Simulation summary

## Al2MgO4 spinel (space group Fd-3m, #227), -1.6% biaxial strain parallel to (111)
r²SCAN results
energy relative to the unstrained cell: 7.486 meV/atom
mean in-plane stress, positive in tension: -7.805 GPa

## FeRu3Ga12 (space group Amm2), +3.6% biaxial strain in the (001) plane
r²SCAN results
energy relative to the unstrained cell: 30.30 meV/atom
mean in-plane stress, positive in tension: 7.462 GPa

## MgBeGe2P4 (space group I-4), +2% biaxial strain in the (110) plane, other dimensions held
PBEsol results
energy relative to the unstrained cell: 8.855 meV/atom
mean in-plane stress, positive in tension: 3.487 GPa

## CdAlSbSe (space group R3m), -2% biaxial strain in the (0001) plane
MACE-MPA-0+D3(BJ) (machine-learned potential) results
energy relative to the unstrained cell: 6.386 meV/atom
mean in-plane stress, positive in tension: -1.843 GPa

## rhombohedral AgI6InNaY (space group R3, #146), -2% biaxial strain parallel to (0001)
PBEsol results
energy relative to the unstrained cell: 1.764 meV/atom
mean in-plane stress, positive in tension: -0.372 GPa

## Cd2Mg3S2Te3 (space group R3m), -1% biaxial strain in the (0001) plane
rSCAN results
energy relative to the unstrained cell: 1.648 meV/atom
mean in-plane stress, positive in tension: -0.811 GPa

## rhombohedral ordered In0.2Sc0.2Al0.6N (space group R3m, #160), +2.4% axial strain along [0001] at fixed cross-section
LDA results
energy relative to the unstrained cell: 7.750 meV/atom
uniaxial stress, positive in tension: 8.584 GPa

## Zn3MoN4 (space group Pmn21), -1% biaxial strain in the (001) plane
PET-OMat-S (machine-learned potential) results
energy relative to the unstrained cell: 2.054 meV/atom
mean in-plane stress, positive in tension: -2.659 GPa

## CuAu-type CuInS2, +3% biaxial strain parallel to (110)
r²SCAN results
energy relative to the unstrained cell: 8.091 meV/atom
mean in-plane stress, positive in tension: 2.001 GPa

## rhombohedral F6PdRu (space group R-3, #148), +0.5% biaxial strain parallel to (0001)
SevenNet-0 (machine-learned potential) results
energy relative to the unstrained cell: 0.029 meV/atom
mean in-plane stress, positive in tension: 0.058 GPa

## tetragonal ordered YSc0.5In0.5N2 (space group P4/mmm, #123), -1% biaxial strain parallel to (001)
PET-MAD-S 1.6 (machine-learned potential) results
energy relative to the unstrained cell: 3.228 meV/atom
mean in-plane stress, positive in tension: -3.946 GPa

## hexagonal-diamond Ge (space group P63/mmc), +3% uniaxial strain along [1-100], other dimensions held
r²SCAN results
energy relative to the unstrained cell: 7.872 meV/atom
uniaxial stress, positive in tension: 4.064 GPa